## Rh growth on the Rh(111) surface by thermal ALD with Rh(acac)3/HI/H2 cycles, doses: 10 Pa for 2 s then 100 Pa for 10 s then 100 Pa for 10 s, with 5 s purges, acac: acetylacetonate
a mean-field microkinetic model on r2SCAN+rVV10//rev-vdW-DF2 (worse than guessing on published processes) results
remark: this model missed its lab check; the model has no sink for the precursor's carbon, so any that stays limits growth; the slab's lower magnetic state isn't used; self-limited growth
net growth per cycle (GPC) of Rh at 300 °C: 0.88 atoms/nm²
net growth per cycle (GPC) of Rh at 400 °C: 0.81 atoms/nm²

## RhCl3/purge/SiH2I2/purge sequence for thermal RhSi ALD on MnP-structured RhSi(011) with Si termination (cell axes b < a < c), doses: 10 Pa for 2 s then 100 Pa for 10 s, with 5 s purges
a mean-field microkinetic model on RPBE//rev-vdW-DF2 (worse than guessing on published processes) results
remark: this model missed its lab check; growth from the precursor alone may be false; saturation is unsure, as dense layers rebuild the surface; unlimited, CVD-like growth from an endless supply of gas, off the film's composition
net growth per cycle (GPC) of Rh at 100 °C: 3.7 atoms/nm²
net growth per cycle (GPC) of Si at 100 °C: 0.00 atoms/nm²
net growth per cycle (GPC) of Rh at 200 °C: 830 atoms/nm²
net growth per cycle (GPC) of Si at 200 °C: 0.00 atoms/nm²
net growth per cycle (GPC) of Rh at 300 °C: 10000 atoms/nm²
net growth per cycle (GPC) of Si at 300 °C: 0.18 atoms/nm²